harmonic transition-state theory on rev-vdW-DF2 predicts that the decomposition of SiHN(CH3)2* to SiN(CH3)2* and H* on the Sc/Si-terminated (010) surface of ScSi indexed with c < a < b (remark: this method missed its lab check on barriers) has a log10 of the forward rate constant in s⁻¹ (200 °C) of 9.5, a log10 of the forward rate constant in s⁻¹ (300 °C) of 10.1, a log10 of the forward rate constant in s⁻¹ (400 °C) of 10.6 and a log10 of the backward rate constant in s⁻¹ (300 °C, per site at unit coverages) of 8.2.

harmonic transition-state theory on optB88-vdW//rev-vdW-DF2 predicts that the reaction of adsorbed Al(CH3)2 with adsorbed RhCl(CO)2 to form adsorbed Al(CH3)2Cl and Rh(CO)2 on Rh(211) (remark: the same calculation in rev-vdW-DF2 missed its lab check on barriers; further bonds break past the saddle) has a log10 of the forward rate constant in s⁻¹ (200 °C, per site at unit coverages) of 10.4, a log10 of the forward rate constant in s⁻¹ (300 °C, per site at unit coverages) of 10.7, a log10 of the forward rate constant in s⁻¹ (400 °C, per site at unit coverages) of 10.9 and a log10 of the backward rate constant in s⁻¹ (300 °C, per site at unit coverages) of 9.1.

harmonic transition-state theory on rev-vdW-DF2 gives the reaction Ir(MeCp)(cod)* → Ir(MeCp)* + cod* on Ir(111) precovered with 0.6 (MeCp) per nm² (1.61 nm² cell, cod: 1,5-cyclooctadiene) (remark: this method missed its lab check on clean surfaces' barriers; DFT didn't follow the whole path; may be too fast, as any rise to the separated fragments isn't counted) a log10 of the forward rate constant in s⁻¹ (200 °C) of -5.6, a log10 of the forward rate constant in s⁻¹ (300 °C) of -2.3, a log10 of the forward rate constant in s⁻¹ (400 °C) of 0.0 and a log10 of the reaction probability per collision from the gas (300 °C, if the layer doesn't block it) of -9.9.

harmonic transition-state theory on rev-vdW-DF2 predicts that breakdown of Mo(CH2CHCHCH2)2 already adsorbed on molybdenum (110) into Mo(CH2CHCHCH2)* and CH2CHCHCH2* (remark: this method missed its lab check on barriers; the barrier may be too low, as DFT didn't follow the whole path; the barrier may be far too high, as the path may not begin at the reactant's lowest pose) has a log10 of the forward rate constant in s⁻¹ (200 °C) of 4.7, a log10 of the forward rate constant in s⁻¹ (300 °C) of 6.1, a log10 of the forward rate constant in s⁻¹ (400 °C) of 7.1 and a log10 of the backward rate constant in s⁻¹ (300 °C, per site at unit coverages) of 5.2.

harmonic transition-state theory on rev-vdW-DF2 gives the reaction N(CH3)2* → CH3NCH2* + H* on Mo/Si-terminated tetragonal MoSi2(110) (remark: this method missed its lab check on barriers) a log10 of the forward rate constant in s⁻¹ (200 °C) of 3.3, a log10 of the forward rate constant in s⁻¹ (300 °C) of 4.8, a log10 of the forward rate constant in s⁻¹ (400 °C) of 5.9 and a log10 of the backward rate constant in s⁻¹ (300 °C, per site at unit coverages) of 1.9.

harmonic transition-state theory on optB88-vdW//rev-vdW-DF2 gives the reaction Ru(acac)2(CO)2* → Ru(CH3C(O)CHC(CH2)O)(acac)(CO)2* + H* on Ru(10-15) precovered with 8.9 H per nm² (1.69 nm² cell, acac: acetylacetonate) (remark: the same calculation in rev-vdW-DF2 missed its lab check on clean surfaces' barriers; may be too fast, as any rise to the separated fragments isn't counted) a log10 of the forward rate constant in s⁻¹ (200 °C) of 5.2, a log10 of the forward rate constant in s⁻¹ (300 °C) of 6.4 and a log10 of the forward rate constant in s⁻¹ (400 °C) of 7.2.

harmonic transition-state theory on RPBE//rev-vdW-DF2 predicts that the reaction Zr(CH3)* + H* → Zr* + CH4* on Al-terminated D023-ZrAl3(110) (remark: the saddle is only one stage's, and another may be higher; a lower minimum lies just before the saddle; DFT didn't follow the whole path) has a log10 of the forward rate constant in s⁻¹ (200 °C, per site at unit coverages) of 5.7, a log10 of the forward rate constant in s⁻¹ (300 °C, per site at unit coverages) of 6.8 and a log10 of the forward rate constant in s⁻¹ (400 °C, per site at unit coverages) of 7.6.

harmonic transition-state theory on r2SCAN+rVV10//rev-vdW-DF2 predicts that the reaction SiH3CH3* → CH3* + SiH3* on Si-terminated NiSi2(111) whose surface already holds 1.7 PF3 per nm² (slab area 1.15 × 10⁻¹⁴ cm² per cell) (remark: the same calculation in rev-vdW-DF2 missed its lab check on clean surfaces' barriers) has a log10 of the forward rate constant in s⁻¹ (200 °C) of -5.6, a log10 of the forward rate constant in s⁻¹ (300 °C) of -2.7, a log10 of the forward rate constant in s⁻¹ (400 °C) of -0.7 and a log10 of the reaction probability per collision from the gas (300 °C, if the layer doesn't block it) of -14.8.

harmonic transition-state theory on r2SCAN+rVV10//rev-vdW-DF2 gives the reaction cyclo[CH2CH2CHCHCH2CHCHCH]* → cyclo[CH2CH2CHCHCHCHCHCH]* + H* on Al/Cu-terminated η2-CuAl(001) (axes b < c < a) (remark: the same calculation in rev-vdW-DF2 missed its lab check on barriers) a log10 of the forward rate constant in s⁻¹ (200 °C) of 5.9, a log10 of the forward rate constant in s⁻¹ (300 °C) of 7.3, a log10 of the forward rate constant in s⁻¹ (400 °C) of 8.2 and a log10 of the backward rate constant in s⁻¹ (300 °C, per site at unit coverages) of 4.9.

harmonic transition-state theory on r2SCAN+rVV10//rev-vdW-DF2 gives the dissociation of adsorbed Hf(N(CH3)2)(Cp) into adsorbed Hf(N(CH3)2) and adsorbed Cp on the Hf/N-terminated HfN(100) surface (remark: the same calculation in rev-vdW-DF2 missed its lab check on barriers; close to its periodic image, so may depend on the cell's size) a log10 of the forward rate constant in s⁻¹ (200 °C) of -8.0, a log10 of the forward rate constant in s⁻¹ (300 °C) of -4.3, a log10 of the forward rate constant in s⁻¹ (400 °C) of -1.6 and a log10 of the backward rate constant in s⁻¹ (300 °C, per site at unit coverages) of 6.0.

harmonic transition-state theory on r2SCAN+rVV10//rev-vdW-DF2 predicts that the reaction Co(iPr-amd)2* → Co(iPr-amd)* + iPr-amd* on Co/Si-terminated CoSi(100) precovered with 20.5 Co per nm² (1.56 nm² cell, iPr-amd: N,N'-diisopropylacetamidinate) (remark: the same calculation in rev-vdW-DF2 missed its lab check on clean surfaces' barriers; the energy of spin polarization is rev-vdW-DF2's; only an estimate, as no saddle converged; the slab's lower magnetic state isn't used; may be too fast, as any rise to the separated fragments isn't counted; may be off by tenths of an eV, from the treatment of spin; may be bound too weakly, as this method favours another spin) has a log10 of the forward rate constant in s⁻¹ (200 °C) of 4.0, a log10 of the forward rate constant in s⁻¹ (300 °C) of 5.5 and a log10 of the forward rate constant in s⁻¹ (400 °C) of 6.5.

harmonic transition-state theory on rev-vdW-DF2 gives the reaction Ni(tmeda)Cl* + Al(C2H5)3Cl* → Ni(tmeda)(C2H5)Cl* + Al(C2H5)2Cl* on Al-terminated Ni2Al3(10-11) (tmeda: tetramethylethylenediamine) (remark: this method missed its lab check on barriers; the path may rise further; only an estimate, as no saddle converged) a log10 of the forward rate constant in s⁻¹ (200 °C, per site at unit coverages) of 0.0, a log10 of the forward rate constant in s⁻¹ (300 °C, per site at unit coverages) of 2.0 and a log10 of the forward rate constant in s⁻¹ (400 °C, per site at unit coverages) of 3.4.

harmonic transition-state theory on rev-vdW-DF2 predicts that breakdown of CCC already adsorbed on Al/Ru-terminated RuAl(110) into C2* and adsorbed C (remark: this method missed its lab check on barriers) has a log10 of the forward rate constant in s⁻¹ (200 °C) of 2.8, a log10 of the forward rate constant in s⁻¹ (300 °C) of 4.6, a log10 of the forward rate constant in s⁻¹ (400 °C) of 5.9 and a log10 of the backward rate constant in s⁻¹ (300 °C, per site at unit coverages) of 1.5.

harmonic transition-state theory on RPBE//rev-vdW-DF2 predicts that the reaction Si2H6* → 2 SiH3* on Si-terminated tetragonal WSi2(112) precovered with 4.8 CH3 per nm² (slab area 1.24 × 10⁻¹⁴ cm² per cell) (remark: the barrier may be too high, as the path starts above the reactants' lowest state; the layer rearranges into a higher form than its reference, and a lower one may exist; the reactant is unbound in this method, so this means little) has a log10 of the forward rate constant in s⁻¹ (200 °C) of -16.9, a log10 of the forward rate constant in s⁻¹ (300 °C) of -12.0 and a log10 of the forward rate constant in s⁻¹ (400 °C) of -8.5.

harmonic transition-state theory on optB88-vdW//rev-vdW-DF2 gives the reaction C2H2* → CHC* + H* on Co/Si-terminated CoSi2(110) (remark: the same calculation in rev-vdW-DF2 missed its lab check on barriers) a log10 of the forward rate constant in s⁻¹ (200 °C) of -5.2, a log10 of the forward rate constant in s⁻¹ (300 °C) of -1.9, a log10 of the forward rate constant in s⁻¹ (400 °C) of 0.4, a log10 of the backward rate constant in s⁻¹ (300 °C, per site at unit coverages) of 5.6 and a log10 of the reaction probability per collision from the gas (300 °C) of 0.0.

harmonic transition-state theory on RPBE//rev-vdW-DF2 predicts that Al(C2H5)3Cl* → Al(C2H5)3* + Cl*, Al/Cu-terminated θ-CuAl2(101) (remark: only an estimate, as no saddle converged) has a log10 of the forward rate constant in s⁻¹ (200 °C) of 9.8, a log10 of the forward rate constant in s⁻¹ (300 °C) of 10.3, a log10 of the forward rate constant in s⁻¹ (400 °C) of 10.6 and a log10 of the backward rate constant in s⁻¹ (300 °C, per site at unit coverages) of 9.2.